Computed values

Calculations on one impact of a neutral 5 eV Cl atom on pristine copper (111) surface (incident along the normal, on a line that passes 0.71 Å from Cu at the top and 1.90 Å from Cu at the top, slab at 0 K, depths below the host's highest atom, negative above it) with r²SCAN molecular dynamics (remark: the total energy wasn't well conserved; one trajectory, not a mean) yield a kinetic energy of the projectile (at 70.9 fs) of 2.64 eV, a kinetic energy of the projectile (at 87.8 fs) of 2.33 eV, a kinetic energy of the projectile (at 166.3 fs) of 1.92 eV, a kinetic energy of the projectile (at 261.7 fs) of 1.55 eV, a kinetic energy of the projectile (at 382.4 fs) of 1.04 eV and a kinetic energy of the projectile (at 495.4 fs) of 0.63 eV.
With r²SCAN molecular dynamics, we obtain for one impact of a neutral 5 eV Cl atom on pristine ruthenium (0001) surface (incident along the normal, aimed at a point 0.1 Å from the highest Ru atom, on a line that passes 0.10 Å from Ru at the top and 1.48 Å from Ru 2.0 Å below the top, slab at 0 K, depths below the host's highest atom, negative above it) (remark: one trajectory, not a mean) a kinetic energy of the projectile (at 75.5 fs) of 1.44 eV, a kinetic energy of the projectile (at 101.3 fs) of 0.74 eV, a kinetic energy of the projectile (at 181.7 fs) of 0.10 eV, a kinetic energy of the projectile (at 262.1 fs) of 0.71 eV, a kinetic energy of the projectile (at 334.1 fs) of 0.84 eV and a kinetic energy of the projectile (at 392.2 fs) of 0.81 eV.
With r²SCAN molecular dynamics, we obtain for one impact of a neutral 25 eV Ar atom on fluorinated monoclinic HfO2(-111), with 18.3 F per nm² (incident at 30° from the normal, on a line that passes 1.02 Å from F 1.2 Å above the top and 1.97 Å from F 1.0 Å above the top, slab at 0 K, depths below the host's highest atom, negative above it) (remark: the total energy wasn't well conserved; one trajectory, not a mean) a kinetic energy of the projectile (at 33.1 fs) of 11.61 eV, a kinetic energy of the projectile (at 43.4 fs) of 5.44 eV, a kinetic energy of the projectile (at 79.5 fs) of 2.82 eV, a kinetic energy of the projectile (at 95.4 fs) of 3.07 eV, a kinetic energy of the projectile (at 112 fs) of 3.29 eV and a kinetic energy of the projectile (at 145.5 fs) of 3.36 eV.
Calculations on one impact of a neutral 25 eV Ar atom on Si(100)-(2×1) with one OH and one H on each dimer, all OH on the same side of the dimer row (incident along the normal, aimed at a point 0.1 Å from the highest Si atom, on a line that passes 0.97 Å from H 2.0 Å above the top and 0.73 Å from O 1.5 Å above the top, slab at 0 K, at the moment of the greatest force on the projectile) with r²SCAN molecular dynamics (remark: the total energy wasn't well conserved; one trajectory, not a mean) yield a kinetic energy of the projectile of 13.80 eV.
With r²SCAN molecular dynamics, we obtain for one impact of a neutral 50 eV Ar atom on α-cristobalite SiO2(101), 4.9 ≡Si–OH per nm² (incident along the normal, on a line that passes 0.60 Å from H 0.1 Å above the top and 1.31 Å from O 0.3 Å below the top, slab at 0 K, at the moment of the greatest force on the projectile) (remark: the total energy wasn't well conserved; one trajectory, not a mean) a kinetic energy of the projectile of 5.38 eV.